crystal; case; method; Hirshfeld charge on the Pt atom [e]; Hirshfeld charge on the Cl atom [e]; Hirshfeld spin population on the Pt atom; Hirshfeld spin population on the Cl atom
gaseous PtCl; name: platinum monochloride; ωB97X-D3(BJ); 0.28; -0.28; 0.95; 0.05